Relaxed structures from a DFT study of Cl on O's site next to Ga on Al's site in Al2O3 (R-3c)

They can include metastable forms and reference structures, such as a clean host or a free molecule. Learned potentials proposed many of the starting structures, and made any amorphous part.

A periodic cell (Al75ClGaO113, charge -1), relaxed in r2SCAN:
190
Lattice="4.7594 10.9914 -4.332 7.1392 -9.6175 -4.332 -11.8986 -1.3739 -4.332" pbc="T T T"
O -0.724 -1.461 -11.915
O 1.646 0.126 -11.916
O -0.931 1.386 -11.894
Al -0.002 0.007 -11.072
Al 0.007 -2.736 -10.588
Al -2.385 1.376 -10.573
Al 2.38 1.378 -10.59
O 3.078 -2.849 -9.76
O -4.002 -1.27 -9.753
O 5.494 -1.248 -9.761
O 3.299 -0.01 -9.776
O 5.495 1.262 -9.776
O -1.654 2.855 -9.754
O -1.626 -5.322 -9.679
O -3.833 -4.083 -9.69
O 0.923 -4.117 -9.736
O -1.64 -2.831 -9.734
O 0.724 -1.252 -9.749
O -1.459 0.008 -9.74
O -4.026 1.266 -9.737
O 0.727 1.269 -9.744
O 3.103 2.863 -9.743
O -3.826 4.111 -9.744
O 0.923 4.13 -9.736
O -1.656 5.391 -9.749
Al -4.749 -5.489 -8.898
Al 0.02 -5.488 -8.879
Al -2.372 -1.368 -8.9
Al 2.377 -1.372 -8.925
Al 7.145 -1.384 -8.906
Al 4.755 2.73 -8.918
Al -4.779 2.754 -8.895
Al -0.011 2.762 -8.907
Al -2.373 6.875 -8.903
Al 4.777 -0.03 -8.455
Al -4.75 -8.23 -8.361
Al -2.376 -4.109 -8.399
Al 2.376 -4.125 -8.432
Al -4.748 0.002 -8.426
Al -0.003 0.002 -8.427
Al 9.533 0.012 -8.43
Al -2.4 4.124 -8.426
Al 2.384 4.136 -8.384
Al -4.762 8.258 -8.424
O 4.053 1.445 -7.683
O -0.927 -9.607 -7.586
O -3.106 -8.349 -7.56
O -5.49 -6.756 -7.555
O -0.731 -6.752 -7.56
O -3.299 -5.492 -7.561
O 1.456 -5.49 -7.566
O -5.485 -4.24 -7.568
O -0.729 -4.226 -7.556
O 4.004 -4.229 -7.568
O 1.637 -2.651 -7.586
O -3.099 -2.629 -7.563
O 6.421 -2.638 -7.577
O -5.65 -1.394 -7.589
O -0.92 -1.365 -7.58
O 3.847 -1.411 -7.619
O 8.607 -1.348 -7.58
O -3.109 -0.112 -7.58
O 1.662 -0.141 -7.611
O 6.418 -0.123 -7.589
O -5.49 1.475 -7.577
O -0.747 1.479 -7.582
O 8.795 1.486 -7.577
O -3.313 2.747 -7.578
O 1.447 2.73 -7.591
O 6.23 2.728 -7.578
O -5.484 4.013 -7.572
O -0.762 4.005 -7.627
O 4.061 4.015 -7.577
O 8.772 4.005 -7.566
O -3.128 5.62 -7.6
O 1.632 5.629 -7.563
O -5.672 6.896 -7.568
O -0.934 6.882 -7.585
O -3.111 8.149 -7.587
O -7.845 5.652 -7.54
O -7.968 2.803 -7.431
Al 4.778 -2.754 -6.751
Al 2.412 1.331 -6.837
Al -2.379 9.634 -6.755
Al -7.137 -6.882 -6.729
Al -2.377 -6.861 -6.714
Al 2.363 -6.878 -6.736
Al -4.751 -2.755 -6.733
Al -0.016 -2.747 -6.737
Al 9.526 -2.693 -6.724
Al -7.147 1.369 -6.739
Al -2.404 1.372 -6.739
Al 7.157 1.35 -6.739
Al -4.767 5.5 -6.748
Al -0.076 5.493 -6.714
Al 4.792 5.567 -6.713
Al 2.377 -9.618 -6.261
Al 4.693 -5.457 -6.253
Al 2.377 -1.473 -6.284
Al -7.137 -1.384 -6.26
Al -2.387 -1.372 -6.255
Al 7.158 -1.384 -6.258
Al -0.044 2.712 -6.261
Al 4.811 2.709 -6.268
Al -2.418 6.901 -6.26
Al 2.377 6.95 -6.26
Al -4.761 -5.492 -6.244
Al -0.003 -5.493 -6.24
Al -4.773 2.754 -6.247
Al -9.445 2.901 -6.249
Al 7.191 6.882 -6.249
O 0.932 1.291 -5.477
O 3.306 2.18 -5.49
O 3.095 -8.137 -5.406
O 0.916 -6.877 -5.411
O 5.598 -6.841 -5.355
O -1.652 -5.605 -5.399
O 3.083 -5.615 -5.402
O 7.852 -5.615 -5.379
O -8.764 -3.987 -5.42
O -4.027 -4.005 -5.406
O 0.731 -4.012 -5.414
O 5.491 -4.018 -5.401
O 3.315 -2.807 -5.425
O -6.21 -2.744 -5.412
O -1.466 -2.738 -5.423
O -8.799 -1.471 -5.42
O -4.033 -1.482 -5.413
O 0.72 -1.504 -5.43
O 5.519 -1.522 -5.42
O 3.171 -0.143 -5.414
O -6.421 0.107 -5.418
O -1.665 0.105 -5.413
O 5.748 1.327 -5.429
O -8.61 1.396 -5.402
O -3.86 1.362 -5.417
O -6.383 2.633 -5.356
O -1.699 2.607 -5.413
O -4.036 4.237 -5.41
O 0.343 4.244 -5.418
O 5.475 4.23 -5.405
O -1.569 5.576 -5.404
O 3.515 5.889 -5.406
O 0.734 6.759 -5.406
O 5.626 6.818 -5.397
O 3.116 8.436 -5.424
O 0.916 9.626 -5.416
Ga 2.445 4.155 -5.331
Al -2.37 -4.112 -4.568
Al 2.369 -4.133 -4.562
Al 4.839 -0.055 -4.587
Al -9.529 0.02 -4.581
Al -4.778 -0.003 -4.577
Al -0.017 -0.012 -4.586
Al -2.372 4.146 -4.585
Al 4.775 8.228 -4.583
Al 4.73 -8.245 -4.544
Al 2.524 1.079 -4.264
Al 2.365 -6.874 -4.082
Al 4.765 -2.775 -4.09
Al -4.759 -2.746 -4.089
Al 0.011 -2.737 -4.102
Al -7.146 1.388 -4.09
Al -2.412 1.379 -4.098
Al 0.054 5.473 -4.043
Al 4.72 5.49 -4.044
Cl 1.599 2.8 -3.35
O -0.911 -4.087 -3.3
O 1.669 -2.857 -3.267
O -5.491 -1.262 -3.261
O -0.73 -1.253 -3.256
O 1.462 -0.051 -3.272
O -3.316 0.006 -3.25
O 4.068 1.197 -3.251
O 1.661 -5.383 -3.246
O 3.847 -4.137 -3.241
O -3.11 -2.833 -3.246
O 4.059 -1.299 -3.23
O -5.497 1.256 -3.243
O -0.777 1.253 -3.227
O -3.134 2.858 -3.241
O -0.985 4.131 -3.197
O 1.606 5.476 -3.102
Al 2.392 -1.393 -2.403
Al -2.381 -1.341 -2.406
Al -0.234 2.734 -2.26
Al -0.002 -0.01 -1.923
O 0.928 -1.368 -1.085
O -1.66 -0.076 -1.082
O 0.674 1.479 -1.044
